At the r2SCAN meta-GGA level, TaPt$_2$ (space group I4/mmm) shows a lattice parameter a of 3.390 angstrom, a c of 8.434 angstrom, a theoretical density of 19.57 g/cm^3, a nearest-neighbor distance averaged over all atoms of 2.740 angstrom and a shortest interatomic distance of 2.731 angstrom.